Calculations on Ca₂PtAu₅Al₄ (Cmmm, no. 65) with r2SCAN+D3(BJ)-ATM (remark: doubtful) yield a near-Fermi-level density of states (DOS, window half-width ≈ 0.4 eV) of 0.396 states/eV per atom.

With PET-OMat-S (machine-learned potential), we obtain for Cu2O (Pn-3m) (-3% uniaxial strain along [110]) an energy relative to the unstrained structure of -0.867 meV per atom and a uniaxial tensile stress (negative in compression) of 0.485 GPa.

Calculations on Cs₂SrCdBi₂ (P4̄m2, no. 115) with PBEsol (remark: without LO-TO splitting) yield a top zone-centre optical mode of 140 cm-1.

Calculations on SrScPO (Pmc2₁, no. 26) with LDA yield an enthalpy of formation of -2.33 eV atom⁻¹.

With LDA, we obtain for Ni₂In₃ (P3̄m1, no. 164) (under uniaxial strain of -0.8% in the [112̄0] direction) a near-Fermi-level density of states (DOS, window half-width ≈ 0.2 eV) of 0.325 states/eV per atom, an energy relative to the unstrained structure of 0.340 meV per atom and a uniaxial tensile stress (negative in compression) of -0.987 GPa.

Calculations on MnV2S4 (P-1) (on the lattice of MnCr2S4) with r2SCAN yield a near-Fermi-level density of states (DOS, window half-width ≈ 0.4 eV) of 0.544 states/eV per atom and a maximum spin magnetic moment on a single atom of 4.222 μ_B.

With LDA, we obtain for ScTaO4 (Cmmm) a min. optical phonon freq. at Γ (imag. as negative) of 67.83 cm-1.

With LDA, we obtain for Ni₃AgN (Pm3̄m, no. 221) (under biaxial strain of +3% in the (001) plane, other dimensions fixed) (remark: doubtful) an energy relative to the unstrained structure of 29.07 meV per atom and a mean in-plane normal stress in the tension-positive convention of 13.88 GPa.